Computed values

r2SCAN+D3(BJ)-ATM predicts that a neutral Ti monovacancy (11-fold site) in Ti5Ge3 (space group Fmmm, No. 69) (supercell of 32 atoms) has a near-Fermi-level density of states (DOS, window half-width ≈ 0.4 eV) of 0.974 states/eV per atom. DFT-HSE06 predicts that dhcp iron monohydride (space group P63/mmc, No. 194) has a near-Fermi-level density of states (DOS, window half-width ≈ 0.4 eV) of 0.188 states/eV per atom, a spin polarization near the Fermi level of -58.75 % and a maximum local spin moment of 2.947 Bohr magnetons. DFT-r2SCAN gives a Bi dopant on an Au site in alpha-TiAu (1-in-16 replacement) (remark: doubtful: the average over energy may be far from the value at the Fermi level itself, and can even change the other way) a near-Fermi-level density of states (DOS, window half-width ≈ 0.4 eV) of 0.537 states/eV per atom. DFT-HSE06 gives a Fe dopant on a Rh site in Mg2RhCoSb2 (space group C2/c, No. 15) (1-in-4 replacement) a near-Fermi-level density of states (DOS, window half-width ≈ 0.4 eV) of 0.219 states/eV per atom, a spin polarization near the Fermi level of 24.15 %, a M_tot per cell of 9.192 Bohr magnetons and a maximum local spin moment of 2.888 Bohr magnetons. DFT-r2SCAN gives neutral Sc on the Pd site (next to 8 Pd and 4 Sc) in LaScPd6 (space group P4/mmm, No. 123) (supercell of 32 atoms) a near-Fermi-level density of states (DOS, window half-width ≈ 0.4 eV) of 0.228 states/eV per atom. N12 gives a neutral Ag monovacancy (4-fold site) in Ba2Ag3In4Ga (space group P-4m2, No. 115) (supercell of 30 atoms) a near-Fermi-level density of states (DOS, window half-width ≈ 0.4 eV) of 0.566 states/eV per atom. r2SCAN+D3(BJ) gives neutral Zn on the Pd site in Ti2PdCu2Zn2 (space group R-3m, No. 166) (supercell of 28 atoms) a near-Fermi-level density of states (DOS, window half-width ≈ 0.4 eV) of 0.425 states/eV per atom, a spin polarization near the Fermi level of 4.55 %, a M_tot per cell of 4.769 Bohr magnetons and a maximum local spin moment of 0.514 Bohr magnetons. rev-vdW-DF2 gives Zr3Ta2WC6 (space group P1) a near-Fermi-level density of states (DOS, window half-width ≈ 0.4 eV) of 0.304 states/eV per atom.